When Ru on Ta's site in amorphous Ta50C25N25 (mean over sites) is calculated with RPBE on r²SCAN geometries (remark: not checked against measurements; a learned potential made the glass; sites were chosen for an easy hop of the host's atom), the E_bind to an adjacent Ta vacancy (> 0 for attraction) is -0.58 eV. We ran PBEsol on r²SCAN geometries on Ag_Ta in a-Ru37Ta37N26 (avg. over sites) (remark: not checked against measurements; a learned potential made the glass; some hops differ from the host atom's; only 2 sites gave a value; sites were chosen for an easy hop of the host's atom) and found that its E_bind to an adjacent Ta vacancy (> 0 for attraction) is -0.40 eV and its E_a(vacancy hop) − E_a(Ta self-hop), from barrier difference minus vacancy binding is -0.91 eV. We ran RPBE on r²SCAN geometries on Rh_Ta in a-Ta2N (avg. over sites) (remark: not checked against measurements; a learned potential made the glass; some hops differ from the host atom's; only 1 site gave a value; sites were chosen for an easy hop of the host's atom) and found that its E_bind to an adjacent Ta vacancy (> 0 for attraction) is 0.04 eV and its E_a(vacancy hop) − E_a(Ta self-hop), from barrier difference minus vacancy binding is -0.15 eV. When Ti on Ta's site in amorphous Ta4N5 (mean over sites) is calculated with PBEsol on r²SCAN geometries (remark: not checked against measurements; a learned potential made the glass; some hops don't start from their lowest state; sites were chosen for an easy hop of the host's atom), the E_bind to an adjacent Ta vacancy (> 0 for attraction) is -0.16 eV, the barrier to jump into a neighbouring Ta vacancy is 0.81 eV and the E_a(vacancy hop) − E_a(Ta self-hop), from barrier difference minus vacancy binding is -0.22 eV.